* MnGa2Se2S2 (space group P1), 300 K: DFT (r2SCAN) 50% thermal conductivity accumulation frequency at 100 nm grain size 50 cm⁻¹, 90% thermal conductivity accumulation frequency at 100 nm grain size 90 cm⁻¹
* BaLaAgSe2S (space group Cmcm), 300 K: r²SCAN+rVV10 50% thermal conductivity accumulation frequency at 100 nm grain size 48 cm⁻¹, 90% thermal conductivity accumulation frequency at 100 nm grain size 117 cm⁻¹
* BiAsO3 (space group P21/c), 300 K: r²SCAN+rVV10 50% thermal conductivity accumulation frequency at 100 nm grain size 49 cm⁻¹, 90% thermal conductivity accumulation frequency at 100 nm grain size 191 cm⁻¹
* V8N (space group P42/mnm), at 300 K: DFT (r2SCAN) 50% thermal conductivity accumulation frequency at 100 nm grain size 158 cm⁻¹, 90% thermal conductivity accumulation frequency at 100 nm grain size 239 cm⁻¹